First-principles data

Sc3GaAl4N8 (Cm), -1% isotropic strain within the (010) plane by r²SCAN (remark: doubtful) -> hole eff. mass (directional harmonic avg.) 4.085 m_0
MnS6F2 (C2/m) by OFR2 (remark: doubtful) -> hole eff. mass (directional harmonic avg.) 3.088 m_0
HIrS2 (Pmn21) by TASK -> hole eff. mass (directional harmonic avg.) 0.310 m_0, median optical excitation energy 3.865 eV
InAlTeSe2 (Cm) by LDA (remark: doubtful: the gap is so narrow that the bands may be inverted) -> hole eff. mass (directional harmonic avg.) 0.608 m_0
Bi2O2S (Pnnm), +1.5% isotropic strain within the (100) plane by PBEsol -> hole eff. mass (directional harmonic avg.) 0.601 m_0, energy difference ΔE with respect to the unstrained lattice 3.442 meV per atom, average in-plane stress (tensile positive) 2.278 GPa
C6N6S3 (P21), at a pressure of 2 GPa by r2SCAN+D3(BJ) -> hole eff. mass (directional harmonic avg.) 2.584 m_0
Mg8SeTe7 (Fmm2), biaxially strained by +1.5% in the (100) plane, cell otherwise fixed by WC -> hole eff. mass (directional harmonic avg.) 0.719 m_0
Ge4OF6 (R3) by r2SCAN+rVV10 (remark: doubtful) -> hole eff. mass (directional harmonic avg.) 2.954 m_0